Simulation summary

Crystal	Space group	Case	Theory	Result	expt.
chalcopyrite ZnSiP2	I-42d	under biaxial strain of -0.8% in the (110) plane	r2SCAN meta-GGA	hole mass (harmonic mean over directions) 0.290 m_e; energy relative to the unstrained cell 1.563 meV/atom; mean in-plane stress, positive in tension -1.670 GPa	unstrained ZnSiP2 (I-42d): hole mass = 0.4 m_e
BiScNa2Se2S2	P2/m	-	vdW-DF-cx	hole mass (harmonic mean over directions) 0.421 m_e	-